{"compound": "(11-20) ordered Mg0.5Cd0.5Se0.5Te0.5 surface", "space_group": "R3m", "system": "film thickness 4.4 Å", "method": "r²SCAN", "surface energy [J/m2]": 0.30}
{"compound": "(10-10) intermetallic PdAgSn2 surface", "space_group": "P-3m1", "system": "film thickness 10.8 Å", "method": "mBEEF", "remark": "doubtful: it includes the strain energy of another functional's geometry", "surface energy [J/m2]": 0.77}
{"compound": "BaCu2P2", "space_group": "Cmme", "system": "As substituting for P (4-fold site), 1 in 12", "method": "r²SCAN", "cell parameter a [angstrom]": 6.083, "lattice parameter b [angstrom]": 6.090, "cell parameter along the c axis [angstrom]": 9.913, "mean distance between the dopant and its 4 nearest neighbours [angstrom]": 2.496, "lattice volume change on a per-atom basis [%]": 0.590}
{"compound": "PbAg2GeS4", "space_group": "Ama2", "system": "neutral silver-on-germanium antisite, supercell size: 32 atoms, reference: pure elements", "method": "LDA", "E_form [eV]": 2.89}
{"compound": "cobalt germanide Co5Ge3", "space_group": "P6_3/mcm", "method": "r²SCAN", "ΔE_f [eV/atom]": 0.03}
{"compound": "AlBNP", "space_group": "Pmc2_1", "system": "neutral vacant aluminum site, supercell size: 64 atoms, reference: pure elements", "method": "r²SCAN", "E_form [eV]": 4.37}
{"compound": "intermetallic Mg2TaPd9", "space_group": "P4/mmm", "system": "neutral interstitial hydrogen, 24-atom supercell", "method": "r2SCAN+SOC", "electronic DOS in a window of about ±0.4 eV centered on the Fermi energy [states/eV per atom]": 0.593}
{"compound": "ordered K0.5Na0.5Sr0.5Ca0.5Br3", "space_group": "R3", "method": "PBEsol", "density [g cm⁻³]": 3.266, "average nearest-neighbour interatomic distance [angstrom]": 2.934, "cell parameter a [angstrom]": 7.680, "cell parameter along the c axis [angstrom]": 19.98, "average distance between Sr and its 6 nearest neighbours [angstrom]": 3.015, "average distance between Ca and its 6 nearest neighbours [angstrom]": 2.886}
{"compound": "ordered K0.5Rb0.5LiTe", "space_group": "P4mm", "method": "r²SCAN", "remark": "doubtful", "directional harmonic mean hole mass ⟨1/m_h*⟩⁻¹ [m₀]": 0.866}
{"compound": "calcium gold arsenide CaAuAs", "space_group": "P6_3mc", "system": "neutral vacant gold site, supercell size: 24 atoms, reference: pure elements", "method": "r²SCAN", "remark": "doubtful: it includes the strain energy of another functional's geometry", "E_form [eV]": 0.35}
{"compound": "(0 1 0) Al3Cu2CoZrSc2 surface", "space_group": "Amm2", "system": "film thickness 5.7 Å", "method": "TM", "E_vac − E_F [eV]": 3.26}
{"compound": "ordered AlTa0.5Nb0.5O4", "space_group": "Cm", "system": "neutral vacant aluminum site (site 1 of 2), 36-atom supercell", "method": "HSE06", "average nearest-neighbor outward relaxation at the defect site [angstrom]": 0.150, "maximum host-atom displacement [angstrom]": 0.285}
{"compound": "GaAl2As3", "space_group": "P3m1", "system": "(11-20) surface, 4.0 Å film", "method": "PBEsol+D3", "remark": "doubtful: it includes the strain energy of another functional's geometry", "surface energy [J/m2]": 0.82}
{"compound": "intermetallic Hf5Ru6Sn", "space_group": "Immm", "method": "HSE06", "electronic DOS in a window of about ±0.4 eV centered on the Fermi energy [states/eV per atom]": 0.060}
{"compound": "zirconium gold arsenide Zr4AuAs", "space_group": "P4/mcc", "system": "(1 0 1) surface, film thickness 6.3 Å", "method": "HSE06", "electronic DOS in a window of about ±0.2 eV centered on the Fermi energy [states/eV per atom]": 0.771}
{"compound": "stannite-type copper cadmium tin selenide", "system": "ruthenium atom occupying a copper lattice site, site fraction 1/8", "method": "GAM", "theoretical HOMO-LUMO gap [eV]": 0.000}
{"compound": "layered perovskite Sr2RuO4", "space_group": "I4/mmm", "method": "vdW-DF-cx", "remark": "doubtful: it includes the strain energy of another functional's geometry", "ΔE_f [eV/atom]": -2.40}
{"compound": "intermetallic LaGaAl", "space_group": "P6_3/mmc", "system": "silicon atom occupying an aluminum lattice site, site fraction 1/8", "method": "BEEF-vdW", "electronic DOS in a window of about ±0.4 eV centered on the Fermi energy [states/eV per atom]": 0.597}
{"compound": "(0 1 0) PbK2SSe surface", "space_group": "P2_1/m", "system": "film thickness 8.6 Å", "method": "HSE06", "theoretical E_g (direct) [eV]": 2.675}
{"compound": "manganese titanium sulfide Mn2TiS4", "space_group": "C2/m", "system": "(0 1 0) surface, film thickness 8.2 Å", "method": "r²SCAN", "remark": "doubtful: it includes the strain energy of another functional's geometry", "surface energy [J/m2]": 0.42}
{"compound": "(0 1 0) Al2Ga3N2P3 surface", "space_group": "Cm", "system": "film thickness 5.3 Å", "method": "HISS", "remark": "doubtful: it includes the strain energy of another functional's geometry", "surface energy [J/m2]": 1.09}
{"compound": "barium lanthanum antimonide BaLa5Sb6", "space_group": "C2/m", "system": "(0 1 0) surface, film thickness 20.8 Å", "method": "HSE06", "remark": "doubtful: it includes the strain energy of another functional's geometry", "surface energy [J/m2]": 0.84}
{"compound": "Fe4GaAl3", "space_group": "Pmmm", "system": "Os substituting for Fe (next to 8 Al), 1 in 16", "method": "SOGGA", "electronic DOS in a window of about ±0.4 eV centered on the Fermi energy [states/eV per atom]": 1.066, "spin polarization P close to the Fermi level [%]": -58.08, "net μ_spin per cell [μB]": 11.15, "largest local spin magnetic moment μ_spin [μB]": 1.036}
{"compound": "(1 0 1) intermetallic AgCu9 surface", "space_group": "P4/mmm", "system": "film thickness 7.7 Å", "method": "HSE06", "remark": "doubtful: the k-mesh, or the interpolation on it, may be too coarse", "electronic DOS in a window of about ±0.2 eV centered on the Fermi energy [states/eV per atom]": 0.235}
{"compound": "(1 1 0) intermetallic RhNi4 surface", "space_group": "I4/mmm", "system": "film thickness 5.4 Å", "method": "HSE06", "remark": "doubtful: it includes the strain energy of another functional's geometry", "surface energy [J/m2]": 1.61}
{"compound": "intermetallic BaPdGa6", "space_group": "P4/mmm", "system": "neutral gallium-on-palladium antisite, 32-atom supercell", "method": "r2SCAN+SOC", "electronic DOS in a window of about ±0.4 eV centered on the Fermi energy [states/eV per atom]": 0.265}
{"compound": "Ba2PN3", "space_group": "P-1", "system": "Pb substituting for Ba (11-fold site), 1 in 12", "method": "PET-OMAD-S (machine-learned potential)", "ΔE_sub [eV]": 2.76}
{"compound": "K3LaBr6", "space_group": "R-3", "system": "(11-20) surface, 8.2 Å film", "method": "HSE06", "surface energy [J/m2]": 0.14}
{"compound": "(1 1 0) intermetallic Ca4YIn5 surface", "space_group": "P4/mmm", "system": "film thickness 10.7 Å", "method": "r²SCAN", "surface energy [J/m2]": 0.75}
{"compound": "(1 0 0) ordered CdS0.8Se0.2 surface", "space_group": "I-4", "system": "film thickness 9.3 Å", "method": "r²SCAN", "E_vac − E_VBM [eV]": 5.99}
{"compound": "NbAuAl", "space_group": "P-6m2", "system": "(11-20) surface, 8.7 Å film", "method": "LDA", "remark": "doubtful: the smearing may have much effect on the result", "E_vac − E_F [eV]": 4.54}
{"compound": "ordered Cd0.8Zn0.2S0.2Se0.8", "space_group": "R3m", "method": "PBEsol", "G_VRH [GPa]": 17.41, "VRH Young's modulus [GPa]": 47.28, "stiffness matrix element C11 [GPa]": 82.18, "stiffness matrix element C12 [GPa]": 42.39, "stiffness matrix element C13 [GPa]": 39.24}